Simulation summary

We ran HSE06 with spin-orbit coupling on ScAsTe [Pnma, orthorhombic] and found that its HSE06 band gap including spin–orbit coupling is 0.45 eV and its E_inv (HSE06, negative for inverted bands) is 0.55 eV.

When Bi8Te3 [R-3m] is calculated with HSE06 with spin-orbit coupling, the HSE06 band gap including spin–orbit coupling is 0.00 eV and the topological gap (HSE06) is 0.00 eV.

When Pb3CdSe4 [Pm-3m, cubic] is calculated with HSE06 with spin-orbit coupling, the HSE06 band gap including spin–orbit coupling is 0.00 eV and the E_inv (HSE06, negative for inverted bands) is -0.06 eV.

We ran HSE06 with spin-orbit coupling on CdAlBiTe [R3m, rhombohedral] and found that its HSE06 band gap including spin–orbit coupling is 0.08 eV and its E_inv (HSE06, negative for inverted bands) is 0.08 eV.

We ran HSE06 with spin-orbit coupling on Sb4Te2S [R-3m, rhombohedral] and found that its HSE06 band gap including spin–orbit coupling is 0.18 eV and its E_inv (HSE06, negative for inverted bands) is -0.90 eV.

When PbPtSe [P2_13, cubic] is calculated with HSE06 with spin-orbit coupling, the HSE06 band gap including spin–orbit coupling is 0.06 eV.

When ZrTe4 [P4/mcc, tetragonal] is calculated with HSE06 with spin-orbit coupling, the HSE06 band gap including spin–orbit coupling is 0.00 eV and the topological gap (HSE06) is 0.00 eV.

When Sn3Se4 [R-3m] is calculated with HSE06 with spin-orbit coupling, the HSE06 band gap including spin–orbit coupling is 0.00 eV and the topological gap (HSE06) is 0.00 eV.